First-principles data

Tl2Pb3PaSe6 in C2/m by r2SCAN+rVV10 => minimum Pa–Se interatomic distance 2.87 angstrom, minimum Pb–Se interatomic distance 2.96 angstrom, minimum Tl–Se interatomic distance 3.17 angstrom
monoclinic Zn₂CrWO₆ in P2₁/c, no. 14 by r2SCAN+U => magnitude of the Cr spin magnetic moment with spin-orbit coupling 2.49 μB, magnitude of the W spin magnetic moment with spin-orbit coupling 0.46 μB, total spin magnetization with SOC 3.97 μB per formula unit
rhombohedral PbNi(SeO₄)₂ in R-3, no. 148 by r2SCAN+U => saturation magnetization 0.15 T
trigonal YScCSe in P-3m1, no. 164 by r²SCAN => atomic volume 18.3 A^3/atom